Calculated properties

Ba12GaSi3S20 (space group Pm)
functional: r²SCAN+rVV10
Pugh's ratio B/G: 1.91
longitudinal acoustic velocity: 4.31 km s⁻¹
vt: 2.39 km s⁻¹
Debye sound velocity vD: 2.66 km s⁻¹
TD: 265 K
theoretical minimum κL: 0.56 W/(m K)

Rh4PdGa5 (space group P4/mmm)
functional: r2SCAN meta-GGA
remark: metallic, and in good metals electrons carry most of the heat
Pugh's ratio B/G: 3.12
longitudinal acoustic velocity: 5.16 km s⁻¹
vt: 2.45 km s⁻¹
Debye sound velocity vD: 2.75 km s⁻¹
TD: 342 K
theoretical minimum κL: 0.97 W/(m K)

C6H10Cl2N2O (space group P-1)
functional: r²SCAN+rVV10
Pugh's ratio B/G: 2.57
longitudinal acoustic velocity: 4.19 km s⁻¹
vt: 2.12 km s⁻¹
Debye sound velocity vD: 2.37 km s⁻¹
TD: 331 K
theoretical minimum κL: 1.0 W/(m K)

Al4SnSe7 (space group Pc)
functional: r²SCAN+rVV10
Pugh's ratio B/G: 1.84
longitudinal acoustic velocity: 3.71 km s⁻¹
vt: 2.08 km s⁻¹
Debye sound velocity vD: 2.32 km s⁻¹
TD: 232 K
theoretical minimum κL: 0.49 W/(m K)

MnSbSe2Br (space group Pnma)
functional: r²SCAN+rVV10
Pugh's ratio B/G: 1.71
longitudinal acoustic velocity: 3.50 km s⁻¹
vt: 2.00 km s⁻¹
Debye sound velocity vD: 2.23 km s⁻¹
TD: 226 K
theoretical minimum κL: 0.49 W/(m K)

Cu2GaF6 (space group Pnnm)
functional: r2SCAN meta-GGA
Pugh's ratio B/G: 2.63
longitudinal acoustic velocity: 4.01 km s⁻¹
vt: 2.01 km s⁻¹
Debye sound velocity vD: 2.26 km s⁻¹
TD: 289 K
theoretical minimum κL: 0.83 W/(m K)

Ti5Rh6Zn (space group Immm)
functional: r2SCAN meta-GGA
remark: metallic, and in good metals electrons carry most of the heat
Pugh's ratio B/G: 3.09
longitudinal acoustic velocity: 5.71 km s⁻¹
vt: 2.71 km s⁻¹
Debye sound velocity vD: 3.05 km s⁻¹
TD: 373 K
theoretical minimum κL: 1.0 W/(m K)

RbScGeSe3 (space group P2_1/m)
functional: r²SCAN+rVV10
Pugh's ratio B/G: 1.59
longitudinal acoustic velocity: 3.57 km s⁻¹
vt: 2.08 km s⁻¹
Debye sound velocity vD: 2.31 km s⁻¹
TD: 226 K
theoretical minimum κL: 0.46 W/(m K)

Sc2Ir5Sn (space group Pbam)
functional: r2SCAN meta-GGA
remark: metallic, and in good metals electrons carry most of the heat
Pugh's ratio B/G: 1.99
longitudinal acoustic velocity: 4.97 km s⁻¹
vt: 2.73 km s⁻¹
Debye sound velocity vD: 3.04 km s⁻¹
TD: 361 K
theoretical minimum κL: 0.92 W/(m K)

VRhPtZn (space group P4mm)
functional: r2SCAN meta-GGA
remark: metallic, and in good metals electrons carry most of the heat
Pugh's ratio B/G: 2.12
longitudinal acoustic velocity: 5.24 km s⁻¹
vt: 2.82 km s⁻¹
Debye sound velocity vD: 3.15 km s⁻¹
TD: 390 K
theoretical minimum κL: 1.0 W/(m K)

Sc2ZrO (space group Cmmm)
functional: r2SCAN meta-GGA
remark: metallic, and in good metals electrons carry most of the heat
Pugh's ratio B/G: 1.71
longitudinal acoustic velocity: 6.23 km s⁻¹
vt: 3.57 km s⁻¹
Debye sound velocity vD: 3.96 km s⁻¹
TD: 454 K
theoretical minimum κL: 1.1 W/(m K)

ScTaS4 (space group P2/m)
functional: r²SCAN+rVV10
Pugh's ratio B/G: 1.38
longitudinal acoustic velocity: 4.07 km s⁻¹
vt: 2.48 km s⁻¹
Debye sound velocity vD: 2.73 km s⁻¹
TD: 294 K
theoretical minimum κL: 0.66 W/(m K)

Hf6RhAs2 (space group P-62m)
functional: r2SCAN meta-GGA
remark: metallic, and in good metals electrons carry most of the heat
Pugh's ratio B/G: 1.78
longitudinal acoustic velocity: 4.48 km s⁻¹
vt: 2.54 km s⁻¹
Debye sound velocity vD: 2.82 km s⁻¹
TD: 313 K
theoretical minimum κL: 0.74 W/(m K)

Mg5TiIn2 (space group Amm2)
functional: r2SCAN meta-GGA
remark: metallic, and in good metals electrons carry most of the heat
Pugh's ratio B/G: 1.82
longitudinal acoustic velocity: 4.82 km s⁻¹
vt: 2.72 km s⁻¹
Debye sound velocity vD: 3.02 km s⁻¹
TD: 325 K
theoretical minimum κL: 0.75 W/(m K)

FeBi2 (space group I4/mcm)
functional: r2SCAN meta-GGA
remark: metallic, and in good metals electrons carry most of the heat
Pugh's ratio B/G: 3.50
longitudinal acoustic velocity: 2.90 km s⁻¹
vt: 1.32 km s⁻¹
Debye sound velocity vD: 1.49 km s⁻¹
TD: 154 K
theoretical minimum κL: 0.37 W/(m K)

Ba6PdPt2 (space group P-31m)
functional: r²SCAN+rVV10
remark: metallic, and in good metals electrons carry most of the heat
Pugh's ratio B/G: 2.53
longitudinal acoustic velocity: 2.06 km s⁻¹
vt: 1.05 km s⁻¹
Debye sound velocity vD: 1.17 km s⁻¹
TD: 98 K
theoretical minimum κL: 0.18 W/(m K)

CaAu2 (space group P6_3/mmc)
functional: r2SCAN meta-GGA
remark: metallic, and in good metals electrons carry most of the heat
Pugh's ratio B/G: 5.42
longitudinal acoustic velocity: 2.83 km s⁻¹
vt: 1.09 km s⁻¹
Debye sound velocity vD: 1.24 km s⁻¹
TD: 130 K
theoretical minimum κL: 0.35 W/(m K)

RhIrGe4 (space group C2/c)
functional: r2SCAN meta-GGA
remark: metallic, and in good metals electrons carry most of the heat
Pugh's ratio B/G: 7.20
longitudinal acoustic velocity: 4.29 km s⁻¹
vt: 1.47 km s⁻¹
Debye sound velocity vD: 1.67 km s⁻¹
TD: 193 K
theoretical minimum κL: 0.61 W/(m K)

Fe9Rh7 (space group Pm-3m)
functional: r2SCAN meta-GGA
remark: metallic, and in good metals electrons carry most of the heat
Pugh's ratio B/G: 2.19
longitudinal acoustic velocity: 5.94 km s⁻¹
vt: 3.16 km s⁻¹
Debye sound velocity vD: 3.53 km s⁻¹
TD: 445 K
theoretical minimum κL: 1.2 W/(m K)

Fe2Pd9In (space group P4/mmm)
functional: r2SCAN meta-GGA
remark: metallic, and in good metals electrons carry most of the heat
Pugh's ratio B/G: 2.95
longitudinal acoustic velocity: 4.83 km s⁻¹
vt: 2.33 km s⁻¹
Debye sound velocity vD: 2.62 km s⁻¹
TD: 317 K
theoretical minimum κL: 0.87 W/(m K)

Pd3PtAu2 (space group Cmmm)
functional: r2SCAN meta-GGA
remark: metallic, and in good metals electrons carry most of the heat
Pugh's ratio B/G: 4.24
longitudinal acoustic velocity: 3.92 km s⁻¹
vt: 1.66 km s⁻¹
Debye sound velocity vD: 1.88 km s⁻¹
TD: 223 K
theoretical minimum κL: 0.64 W/(m K)

BaSn(SO4)2 (space group P-3)
functional: r2SCAN meta-GGA
Pugh's ratio B/G: 1.41
longitudinal acoustic velocity: 3.64 km s⁻¹
vt: 2.20 km s⁻¹
Debye sound velocity vD: 2.43 km s⁻¹
TD: 288 K
theoretical minimum κL: 0.71 W/(m K)

Ca2Pd2Pt2P3 (space group I-4m2)
functional: r2SCAN meta-GGA
remark: metallic, and in good metals electrons carry most of the heat
Pugh's ratio B/G: 2.92
longitudinal acoustic velocity: 4.80 km s⁻¹
vt: 2.33 km s⁻¹
Debye sound velocity vD: 2.62 km s⁻¹
TD: 298 K
theoretical minimum κL: 0.77 W/(m K)

Ba4AlGe3 (space group Pmm2)
functional: r2SCAN meta-GGA
remark: metallic, and in good metals electrons carry most of the heat
Pugh's ratio B/G: 1.56
longitudinal acoustic velocity: 3.42 km s⁻¹
vt: 2.01 km s⁻¹
Debye sound velocity vD: 2.23 km s⁻¹
TD: 204 K
theoretical minimum κL: 0.39 W/(m K)